Computed values

Formula  Symmetry  System  Method  Remark  Specific surface energy [J/m2]
Hf5ZrRu6  Cmmm  (010) surface, 13.6 Å film  GAM  doubtful: it includes the strain energy of another functional's geometry  2.75
trigonal yttrium(III) fluoride (YF3)  P-3c1  (0001) facet, 6.9 Å film  HSE06  -  0.52
Pt7Cu4  P-1  (010) surface, 13.8 Å film  r2SCAN  -  2.01
PtPdSi2  P21/m  (010) surface, 5.3 Å film  r2SCAN  -  1.51